Computed values

Crystal, Symmetry, System, Method, Net magnetic moment [μB per atom]
HfCoSi, "F-43m, No. 216", -2.25% biaxial strain in the (110) plane, LDA, 0.1